DFT results

According to hybrid DFT (HSE06), orthorhombic dicalcium germanide has a theoretical electronic band gap of 0.7 eV.
According to DFT (r2SCAN), ordered BeTe0.5Se0.5 (space group P-4m2) has a shear modulus G of 49 GPa and a Young's modulus of elasticity of 118 GPa.
According to diffusion Monte Carlo on cohesion (with LDA's fixed nodes, against r²SCAN), β-Li2SO4 (space group P21/c) has a DMC correction to the cohesive energy of -0.04 eV per atom.
At the DFT (r2SCAN) level, Mn8Ge (space group I4/mmm) (remark: the magnetic order is undecided) shows a site magnetic moment (max.) of 3.70 Bohr magnetons, a magnetic polarization J of 0.00 T and a magnitude of the spin polarization at the Fermi level of 0.00 %.
At the a photovoltaic cell's simulation (drift-diffusion, with HSE06's gap and AMSET on r²SCAN's bands) level, Bi2InSe4I (space group C2/m) shows a PCE under a 638 nm laser of 23.1 %, a PV cell fill factor under monochromatic laser light at 638 nm of 74 %, a short-circuit current per unit incident power under 638 nm laser illumination of 375 mA/W and a Voc (638 nm laser) of 0.83 V.
At the hybrid DFT (HSE06) level, Sr9Ag2Zn4O14 (space group C2/m) shows a theoretical electronic band gap of 3.5 eV.
According to DFT (r2SCAN), M-gadolinium niobate has a ΔHf of -3.4 eV per atom.
According to PBEsol+DMFT at 600 K with a fixed double counting, Fe4CoAl (space group P4/mmm) has a magnetic-ion share of the DMFT DOS at the gap edge where that share is smaller (0 if gapless or if a wide band sets the gap) of 0.00 % and a DMFT lasting moment m averaged over the Fe sites of 1.62 Bohr magnetons.
According to DFT (r2SCAN), the AlTi4N3 MAX phase(10-10) surface has a γ_surf of 1.9 J/m2.
At the AFQMC on cohesion (with the RPA's size correction) level, CdGaAlSe4 (space group I-4) shows an atomisation energy per atom calculated with AFQMC of 3.455 eV per atom and a correlation share of E_coh of 40 %.
At the DFT (r2SCAN) level, NaYMnWO6 (space group P21) shows a B0 of 132 GPa.
According to DFT (r2SCAN), Hg3In2Te6 (space group C2) has a net magnetization of 0.0 μB/atom.
According to DFT (r2SCAN), Na3SbTe3 (space group P213) has a ρ of 4.25 g/cm^3, a decomposition energy (negative if stable) of 6 meV atom⁻¹ and an energy of cohesion of 2.58 eV per atom.
According to DFT (r2SCAN), YRh5 (space group P6/mmm) has a shear modulus G of 83 GPa and a Young's modulus of elasticity of 218 GPa.
According to DFT (r2SCAN), Ti4ZnSi7 (space group I-4m2) has a shear modulus G of 108 GPa and a Young's modulus of elasticity of 255 GPa.
According to r²SCAN+U, K3FeAs2O6 (space group P-3m1) has a net magnetization of 0.0 μB/atom.
According to the RPA on the spins' coupling (on r²SCAN+U's orbitals), CaCo4(TeO3)4Br2 (space group C2/c) (remark: too small to rank the orders) has a RPA energy difference ΔE = E(AFM) − E(FM) of -3 meV per magnetic atom.
According to DFT (r2SCAN), Nd2Fe15Al2 (space group R-3m) (remark: 4f moments left out) has a net magnetization of 2.0 μB/atom.
At the an optimally tuned hybrid (PBE-based) level, Li4TiO4 (lithium orthotitanate) (space group Cmcm) shows a theoretical smallest vertical gap minus fundamental gap at the optimally tuned hybrid level of 0.08 eV, a tuned fraction of short-range exact exchange of 28.9 % and a position variance ⟨r²⟩ − ⟨r⟩² of the tuning Wannier function of 0.98 Å².
At the DFT (r2SCAN) level, a (011) slab of K2S3O6 (potassium trithionate) (space group Pnma) shows a γ_surf of 0.2 J/m2.
According to r²SCAN+rVV10, a (001) slab of PaCl5 (protactinium pentachloride) (space group C2/c) has a γ_surf of 0.2 J/m2.
According to DFT (r2SCAN), ScGa3S6 (space group R3) has a mean atomic volume of 19 Å³ per atom.
According to DFT (r2SCAN), CaMgNi4 (space group F-43m) has a site magnetic moment (max.) of 0.39 Bohr magnetons, a magnetic polarization J of 0.19 T, a magnitude of the spin polarization at the Fermi level of 46 % and an energy change from FM to the most stable non-FM ordering of 9 meV per magnetic atom.
According to r²SCAN+rVV10, RbNaS (space group P4/nmm) has a ΔHf of -1.3 eV per atom.